First-principles data

When AgInTe2(001)/Si(110), fit 4 is calculated with r2SCAN+rVV10 with HSE06 band edges, the hole barrier from AgInTe2 into Si is 0.168 eV and the electron barrier from Si into AgInTe2 is -0.151 eV.

When Ba3V2O8(01-12)/CdTe(110) is calculated with r2SCAN+rVV10 with HSE06 band edges, the hole barrier from Ba3V2O8 into CdTe is -2.24 eV and the electron barrier from CdTe into Ba3V2O8 is 1.81 eV.

When ZnSe(110)/Sb2Se3(101), fit 2 is calculated with r2SCAN+rVV10 with HSE06 band edges, the hole barrier from ZnSe into Sb2Se3 is 0.266 eV and the electron barrier from Sb2Se3 into ZnSe is 1.27 eV.

We ran a fit to the RPA's screening (on r2SCAN's bands) on Lu4 O9 Ra3 in R-3m and found that its screening wavenumber is 1.41 Å⁻¹.